{"compound": "Cs2NaRuF6", "space_group": "Fm-3m", "method": "DFT (r2SCAN)", "remark": "the magnetic order is undecided", "net magnetic moment μ [μB per atom]": 0.00}
{"compound": "Cr3TeBr7", "space_group": "P3m1", "method": "r2SCAN+U", "calculated lowest direct bandgap [eV]": 1.82}
{"compound": "PbO", "space_group": "Cmcm", "method": "rev-vdW-DF2", "net magnetic moment μ [μB per atom]": 0.00}
{"compound": "RuOBr2", "space_group": "Immm", "method": "DFT (r2SCAN)", "net magnetic moment μ [μB per atom]": 0.00}
{"compound": "PdInSn", "space_group": "R-3m", "system": "without spin polarization", "method": "DFT (r2SCAN)", "average volume per atom [Å^3/atom]": 22.2}
{"compound": "NiTeO3·H2O", "space_group": "P21", "method": "r2SCAN+U", "average volume per atom [Å^3/atom]": 12.3}
{"compound": "Ag3AuTe2", "space_group": "P-1", "method": "r2SCAN+rVV10", "shear modulus [GPa]": 14, "modulus of elasticity [GPa]": 38}
{"compound": "Ag2MnO3", "space_group": "C2/m", "method": "DFT (PBE)", "density [g/cm^3]": 6.86, "E_coh per atom [eV/atom]": 3.90}
{"compound": "Cr3Mn4C3", "space_group": "P63mc", "method": "DFT (PBE)", "average volume per atom [Å^3/atom]": 9.1}
{"compound": "TmHCl2", "space_group": "P63/mmc", "method": "optB86b-vdW", "remark": "4f moments left out", "net magnetic moment μ [μB per atom]": 0.00}
{"compound": "TlPb2F5", "space_group": "Cmcm", "method": "DFT (r2SCAN)", "density [g/cm^3]": 8.07, "decomposition energy ΔE_d (compound minus competing phases) [meV atom⁻¹]": 40, "E_coh per atom [eV/atom]": 3.86}
{"compound": "ErRh2Si", "space_group": "Cmcm", "method": "DFT (PBE)", "density [g/cm^3]": 9.47, "decomposition energy ΔE_d (compound minus competing phases) [meV atom⁻¹]": 8, "N(E_F) [per eV per atom]": 0.43}
{"compound": "LaWN3", "space_group": "Pnma", "method": "DFT (r2SCAN)", "average volume per atom [Å^3/atom]": 12.7}
{"compound": "InPaF6", "space_group": "P-6", "method": "hybrid DFT (HSE06)", "calculated lowest direct bandgap [eV]": 2.28}
{"compound": "AgSeS2", "space_group": "C2", "system": "without spin polarization", "method": "DFT (PBE)", "density [g/cm^3]": 3.96, "E_coh per atom [eV/atom]": 2.75}
{"compound": "Na3As-type Rb3As", "space_group": "P63/mmc", "system": "no spin", "method": "DFT (PBE)", "average volume per atom [Å^3/atom]": 44.9}